Calculations on titanium orthosilicate [F-43m, No. 216] (fixed GeSiO4 cell) with DFT (PBE) yield a computed smallest direct gap of 4.741 eV. Calculations on CuPt [P-6m2, No. 187] with DFT-LDA yield a mean Fermi velocity of 7.303 10⁵ m/s. Calculations on FePt2Ni [P4/mmm, No. 123] (-2.4% [001] uniaxial strain) with DFT (PBE) yield a lattice constant a of 2.743 Å, a lattice constant c of 7.225 Å, a density of 15.42 g/cm³, a mean distance to the nearest neighbour of 2.648 Å, a shortest distance from Ni to its first shell of neighbours of 2.646 Å and a longest distance from Ni to its first shell of neighbours of 2.743 Å. Experiment gives unstrained FePt2Ni (ferronickelplatinum, P4/mmm) a = 3.871, c = 3.635 Å and a density of 15.39 g/cm³ (calculated from X-ray cell). With PET-MAD-S 1.6+D3(BJ) (machine-learned potential), we obtain for niobium monophosphide [I41md, No. 109] ((001) plane strained biaxially by +3%) a volume of 16.2 Å³ per atom. With DFT (PBEsol), we obtain for AgCuO [Cmme, No. 67] (at 10 gigapascals) a lattice constant a of 5.903 Å, a lattice constant b of 8.249 Å, a lattice constant c of 3.052 Å, a density of 8.377 g/cm³, a mean distance to the nearest neighbour of 1.916 Å and a shortest distance from O to its first shell of neighbours of 1.817 Å. With PET-OMat-S (machine-learned potential), we obtain for Al4AsP3 [P-43m, No. 215] a volume of 21.5 Å³ per atom. With DFT-LDA, we obtain for an atomically thin sheet of ScTeCl (uniaxially strained in-plane by +3.6%, normal to a shortest lattice vector) an ionization energy of 7.08 eV. With DFT (PBE), we obtain for hexagonal tungsten mononitride [P-6m2, No. 187] (remark: doubtful: it includes the strain energy of another functional's geometry) an energy relative to the wurtzite structure of -0.36 meV/atom.